DFT results

HSE06 on r2SCAN geometries predicts that Zn2SnO4 (P4122) doped with 1.5×10^21 cm^-3 Ce on Zn sites (6.25% substitution) (periodic array of neutral dopants, site beside 4 O, at the undoped r2SCAN lattice, site symmetry 2, no spin-orbit coupling) (remark: not checked against measurements) has a calculated mean energy of the majority-spin Ce f level in the gap (above the valence band edge) of 2.23 eV, a calculated bottom of the majority-spin Ce f level in the gap (above the valence band edge) of 2.23 eV, a calculated top of the majority-spin Ce f level in the gap (above the valence band edge) of 2.24 eV, a filling of the majority-spin Ce f level in the gap of 100 % and a share on Ce of the majority-spin Ce f level in the gap of 98 %.